First-principles data

| compound | system | method | remark | result |
|---|---|---|---|---|
| rutile TiO₂ supercell (8 formula units) containing 1 oxygen vacancy and 1 Sr substituting for Ti | lowest-energy arrangement identified, zero stress, space group Cm (No. 8), axes of the ideal rutile cell with a ≤ b | PBEsol | not checked against measurements; undoped rutile TiO2 comes out much too soft; includes local shifts around the defects | mean Ti polar displacement along the a axis 0.014 Å; average polar shift of Ti in the b direction 0.014 Å; mean polar displacement Δ_Ti along c 0.011 Å; ionic polarisation (point-charge model, formal valences) 3.4 μC/cm² |
| splitting of cyclo[CH(SiCl₂)CHCHCHCH] into cyclo[CH(SiCl)CHCHCHCH] and atomic chlorine on silicon-terminated MnP-type RhSi(011) (all species adsorbed, axes b < a < c) | - | r²SCAN+rVV10//rev-vdW-DF2 | not checked against measurements | ΔEr (each adsorbed species calculated separately) 0.17 eV |
| silicon oxycarbide (amorphous, 9 at% C, 0 at% H, model formula Si₄₂C₁₀O₆₄) | one CO molecule, site of lowest insertion energy in one supercell, nearest atom of the unperturbed glass 3.41 Å from its center, tightest contact O–O 3.17 Å, thermal motion neglected | r²SCAN+rVV10 | the glass is a bond-switching model; for the intact gas, which may also react with the glass | guest harm. vib. freq. (highest, glass fixed) 2190 1/cm; 2nd highest harmonic normal-mode frequency of the gas species with the glass network fixed 140 1/cm; harmonic vibrational frequency of the guest's 3rd highest mode with the glass atoms frozen 120 1/cm; 4th highest guest harmonic frequency in the frozen-host approximation 70 1/cm; 5th highest guest harmonic frequency in the frozen-host approximation 50 1/cm |
| 3C-SiC (F-43m) with Al on 3.12% of the C sites (1.5×10²¹ cm⁻³) | periodic array of neutral dopants, at the undoped r2SCAN lattice, no spin-orbit coupling | r²SCAN | not checked against measurements; the valence band edge is ill-defined | calculated mean energy of the lowest majority-spin impurity band in the gap (above the valence band edge) 0.70 eV; calculated bottom of the lowest majority-spin impurity band in the gap (above the valence band edge) 0.53 eV; calculated top of the lowest majority-spin impurity band in the gap (above the valence band edge) 1.18 eV; occupancy of the lowest majority-spin impurity band in the band gap 100 %; share on Al of the lowest majority-spin impurity band in the gap 20 %; share on Al's neighbors of the lowest majority-spin impurity band in the gap 32 % |
| reaction Ir(MeCp)(cod)* → Ir(cyclo[CCH2CH2CHCHCH2CH2CH])(MeCp)* + H* on Ir(111) precovered with 5.6 NH per nm² | 1.61 nm² cell, cod: 1,5-cyclooctadiene | harmonic transition-state theory on RPBE//rev-vdW-DF2 | the layer has a lower arrangement that the search missed; the search may have missed a lower arrangement of the layer; any barrier to entering the layer is left out; may be too fast, as any rise to the separated fragments isn't counted | log₁₀ of the reaction probability per gas-surface collision at 300 °C, without blocking by the layer -22.8 |
| NH on CoAl(110) with mixed Al/Co termination | cell cross-section 0.91 nm^2 | RPBE//rev-vdW-DF2 | not checked against measurements; may include the slab's own magnetism | average formation energy per adsorbate at a coverage of 8.8 nm⁻², relative to gas-phase NH₃ and H₂ 0.14 eV |
| gas-phase dissociative ionization e⁻ + MoOCl(OEt) → MoO(OEt) + Cl⁺ + 2 e⁻ | - | r²SCAN-D4//ωB97X-D3(BJ) | not checked against measurements | reaction threshold energy from thermochemistry at 0 K 17.40 eV |
| clean W(110) | reaction [C2H3O2]* + MoCp2H2 → H* + [C2H3O2]MoH(C5H5)2* (MoCp2H2 = bis(cyclopentadienyl)dihydridomolybdenum) at a full inhibitor layer of acetic acid (bound by AcOH → C2H3O2* + ½ H2; 7.4 per nm²), less one molecule per cell,, supercell area 1.48 nm², p_gas = 10 Pa | transition-state theory on optB88-vdW//r²SCAN+rVV10 | not checked against measurements; from a constrained structure, not a true saddle; with estimated vibrations | log10 k_fwd (k_fwd in s⁻¹, adsorbed reactant) at 250 °C -59.8 |
| neutral B atom interacting with a neutral Ga atom in vacuum | putative electronic ground state | scalar-relativistic r²SCAN | - | energy separation of the two lowest-lying electronic configurations found at an internuclear distance of 1.8 Å 0.82 eV |
| gas-phase reaction Al(tBu)3 + NH3 → Al(tBu)2(NH2) + isobutane | - | PBE0-D3(BJ) | - | modulus of the imaginary harmonic frequency of the transition structure 1413 1/cm; N-H distance of the breaking bond at the TS 1.320 Å; Al-C distance of the breaking bond at the TS 2.276 Å; r‡(C···H), forming 1.440 Å; r‡(Al···N), forming 1.922 Å |
| N_O in amorphous In-Ga-Zn-O (In:Ga:Zn = 2:3:1) | O site whose first coordination shell was Ga, Ga, Zn and In at 1.88, 2.02, 2.12 and 2.22 Å, respectively | HISS | a learned potential made the glass; not checked against measurements, and a related check on crystals missed; a single hole may be bound too weakly; one site in one model | donor ionization energy (+/0) 2.05 eV; (0/-) defect level below the bottom of the conduction band 1.48 eV; (+/0) defect level above the top of the valence band 1.61 eV; acceptor ionization energy (0/-) 2.18 eV |
| the gas-phase dissociation InH3(OH2) → InH3 + H2O | - | ωB97M-V//ωB97X-D3(BJ) | not checked against measurements | ΔE_diss(0 K) 0.43 eV |